Calculated properties

| crystal | space group | case | method | remark | result |
|---|---|---|---|---|---|
| LaO₉V₃ | P2₁/m, no. 11 | vanadium interstitial | r2SCAN with HSE06 band edges | further charges may be stable | number of unpaired electrons in the +5 charge state 0.00; number of unpaired electrons in the +4 charge state 1; number of unpaired electrons in the +3 charge state 2; number of unpaired electrons in the +2 charge state 1; number of unpaired electrons in the 0 charge state 3 |
| monoclinic HfO₂ | P2₁/c, no. 14 | Al-Y pair (Al_{Hf}–Y_{Hf}) | DFT-HSE06 | - | metastable double acceptor level (1−/2−) above E_v 1.27 eV; metastable double acceptor level (1−/2−) below E_c 4.41 eV |